DFT results

We ran transition-state theory on rev-vdW-DF2//r2SCAN+rVV10 on the reaction O-H* + HfCp2Cl2 → O-Hf(C5H5)2Cl* + HCl (HfCp2Cl2 = dichlorobis(cyclopentadienyl)hafnium) on amorphous SiO2 with 4.1 OH per nm² (1.45 nm² cell, gas at 10 Pa) (remark: this method missed its lab check on sticking probabilities; a lower path may exist; one patch of a glass that a learned potential made; the adsorbed and transition states count from slightly different forms of the surface; the slab has a lower form) and found that its log10 of net reaction events per site per second at 150 °C, disregarding competing reactions is 0.2, its log10 of net reaction events per site per second at 250 °C, disregarding competing reactions is -0.4, its log10 of net reaction events per site per second at 350 °C, disregarding competing reactions is -0.9 and its log10 of net reaction events per site per second at 450 °C, disregarding competing reactions is -1.2.